Calculated properties

| Formula | System | Theory | Shortest bond length Ru-Ru [Å] | Longest bond length Ru-Ru [Å] | Bond length Ru-F (to the adsorbate) [Å] |
|---|---|---|---|---|---|
| Ru(0001) (clean surface) | surface Ru atom (bonded to 9 Ru, and to F of the adsorbate; level with the adsorbate-free surface's top heavy atom; one of 3 alike) beside intact adsorbed TaF5, adsorbed at a surface density of 0.99 × 10¹⁴ per cm² | r2SCAN+rVV10 | 2.59 | 2.74 | 2.23 |